First-principles data

Crystal & Symmetry & System & Method & Result \\
\hline
Al$_{3}$TaW$_{2}$ & Cmmm, No. 65 & - & DFT (PBEsol) & min. optical phonon freq. at Γ (imag. as negative) 82.65 1/cm \\
YSbO$_{3}$ & R3m, No. 160 & at 1.5 GPa & r2SCAN meta-GGA & a 6.207 Å; unit-cell parameter c 7.786 Å; calculated density 4.960 g/cm^3; ⟨d$_{NN}$⟩ 2.021 Å; average Y-site bond length (6 nearest neighbors) 2.280 Å \\
ZnCu$_{2}$Mg$_{3}$Si$_{2}$ & P3m1, No. 156 & lattice fixed to that of Mg$_{3}$Ir$_{2}$ZnSi$_{2}$ & DFT (PBEsol) & near-Fermi-level density of states (DOS, window half-width ≈ 0.2 eV) 0.302 states/eV per atom \\
Ga4NP3 & Amm2 & - & PET-MAD-S 1.6 (machine-learned potential) & E$_{form}$ -0.38 eV/atom \\
L12 yttrium trialuminide & Pm$\bar{3}$m, No. 221 & - & optB88-vdW & cell volume per atom 19.7 Å^3/atom \\
SnMgAg$_{2}$Cl$_{6}$ & R3, No. 146 & - & r²SCAN+SOC & electron effective mass m* 0.90 m₀ \\
RbLi2As & R-3m & - & DFT-LDA & E$_{form}$ -0.62 eV/atom \\
Y4SiGeS2 & I-4m2 & - & r2SCAN meta-GGA & E$_{form}$ -1.70 eV/atom \\